DFT results

r²SCAN+rVV10 gives an O atom (in a molecule with no bond to the surface; bonded to H and O; accepting an H bond from O) of intact adsorbed H2O2 on hydroxylated α-Al₂O₃(0001) surface with 15.3 bridging OH groups per nm² (adsorbed at an areal density of 0.73/nm²) an oxygen–hydrogen bond length of 0.97 Å, an O–O bond length of 1.45 Å, an acceptor···H separation in the H bond accepted from O–H of 1.94 Å and a height z (z = 0 at the top heavy atom of the adsorbate-free surface) of 2.7 Å.